Simulation summary

Compound & Space group & Case & Theory & Result \\
\hline
SrCaAg3 & Cmcm & (001) surface, 9.3 Å film & PBEsol & density of states within about 0.2 eV of the Fermi level 0.506 states/eV per atom \\
HfZrCN & P3m1 & (11-20) surface, 4.8 Å film & HSEsol & density of states within about 0.2 eV of the Fermi level 0.436 states/eV per atom \\
(001)-oriented Ti$_3$SiC surface & Pnma & 5.9 Å film & r2SCAN+D3(BJ)-ATM & density of states within about 0.2 eV of the Fermi level 0.946 states/eV per atom \\
TaAlSi & P3212 & - & HSEsol & density of states within about 0.2 eV of the Fermi level 0.319 states/eV per atom \\
(110)-oriented TiRh$_8$ surface & I4/mmm & 17.1 Å film & r2SCAN & density of states within about 0.2 eV of the Fermi level 1.266 states/eV per atom \\
V2WMo2 & R-3m & (0001) surface, 4.4 Å film & r2SCAN+SOC & density of states within about 0.2 eV of the Fermi level 1.063 states/eV per atom \\
Ba3Au3Ag2 & Cmcm & (110) surface, 8.8 Å film & SG4 & density of states within about 0.2 eV of the Fermi level 0.588 states/eV per atom \\
(010)-oriented IrPdSi$_2$ surface & Pmc2$_1$ & 12.1 Å film & r2SCAN & density of states within about 0.2 eV of the Fermi level 0.206 states/eV per atom \\
(10$\bar{1}$0)-oriented Ti$_6$BP$_2$ surface & P$\bar{6}$2m & 22.6 Å film & PBEsol & density of states within about 0.2 eV of the Fermi level 0.686 states/eV per atom \\
(110)-oriented Fe$_4$PtPd$_2$Ni$_3$ surface & P4mm & 5.5 Å film & PBEsol & density of states within about 0.2 eV of the Fermi level 1.032 states/eV per atom; spin polarisation near the Fermi level -53.83 %; largest spin moment on one atom 3.085 μB \\
Pd8SnSb2 & C2/m & (110) surface, 7.8 Å film & BEEF-vdW & density of states within about 0.2 eV of the Fermi level 0.555 states/eV per atom \\
Sc3Pd2Zn & - & (110) film, about 9 Å thick, with Au for the outermost Pd & HSE06 & density of states within about 0.2 eV of the Fermi level 0.632 states/eV per atom \\
NbRu5 & Cmmm & (100) surface, 5.7 Å film & optB88-vdW & density of states within about 0.2 eV of the Fermi level 1.599 states/eV per atom \\
Sc$_2$SnN & P6$_3$/mmc & - & r2SCAN+SOC & density of states within about 0.2 eV of the Fermi level 0.302 states/eV per atom \\
(110)-oriented B1 cerium monoantimonide surface & - & 11.1 Å film & HISS & density of states within about 0.2 eV of the Fermi level 0.200 states/eV per atom; spin polarisation near the Fermi level 15.06 %; largest spin moment on one atom 1.009 μB \\
Ag5SnSe6 & C2/m & (010) surface, 5.8 Å film & LDA & density of states within about 0.2 eV of the Fermi level 0.506 states/eV per atom \\
(101)-oriented Ta$_2$VMo$_3$ surface & P4/mmm & 11.9 Å film & HSE06 & density of states within about 0.2 eV of the Fermi level 0.703 states/eV per atom \\
(11$\bar{2}$0)-oriented BaPdZn$_2$ surface & R3m & 4.4 Å film & PBEsol & density of states within about 0.2 eV of the Fermi level 0.604 states/eV per atom \\
(10$\bar{1}$0)-oriented Hf$_3$Co$_2$Zn$_3$ surface & P$\bar{6}$2m & 11.6 Å film & r2SCAN & density of states within about 0.2 eV of the Fermi level 0.721 states/eV per atom \\
ZrTiAs2Te2 & Imm2 & (100) surface, 7.2 Å film & r2SCAN & density of states within about 0.2 eV of the Fermi level 0.482 states/eV per atom \\
Nb4Ir5Zn & P4/mmm & (101) surface, 8.5 Å film & r2SCAN & density of states within about 0.2 eV of the Fermi level 0.856 states/eV per atom \\
(110)-oriented TiNbPdZn surface & P4mm & 5.9 Å film & HSE06 & density of states within about 0.2 eV of the Fermi level 0.580 states/eV per atom \\
LaCu2P2 & I4/mmm & (100) surface, 3.9 Å film & MVS & density of states within about 0.2 eV of the Fermi level 0.380 states/eV per atom \\
(100)-oriented NbRh$_8$ surface & I4/mmm & 8.1 Å film & HSE06 & density of states within about 0.2 eV of the Fermi level 0.854 states/eV per atom \\